With SevenNet-0+D3(BJ) (machine-learned potential), we obtain for PbCd5S3Se3 (Cm) an average volume per atom of 28 Å^3/atom. With PET-OMat-S+D3(BJ) (machine-learned potential), we obtain for Ga2TeSe (R3m) (+2.25% uniaxial strain along [1-100]) (remark: without LO-TO splitting) an ω_max(Γ) of 283 cm^-1. With r²SCAN, we obtain for Cd4ZnSe5 (I-4m2) a calculated Eg of 1.1 eV. Calculations on HfZrTi2O8 (Pmmm) (-1% biaxial strain in the (001) plane) with PBE yield an E_strain of 4.084 meV per atom and a mean in-plane stress σ∥ (positive = tensile) of -5.674 GPa. Calculations on wurtzite BeTe (-0.75% biaxial strain in the (0001) plane) with PBE yield an average volume per atom of 22 Å^3/atom. Calculations on tetragonal In3PSb2 (I4/mmm, no. 139) (+1.6% uniaxial strain along [100]) with r2SCAN+D3(BJ) yield a mean density of states in a window of roughly ±0.2 eV centred on EF of 0.557 states/eV per atom. With PBE, we obtain for orthorhombic Ge3N8Si3 (Imm2, no. 44) (-1.5% uniaxial strain along [100]) an average volume per atom of 9 Å^3/atom. Calculations on a 2D form of SSeZr with GFN1-xTB (tight binding) yield a calculated Eg of 0.8 eV.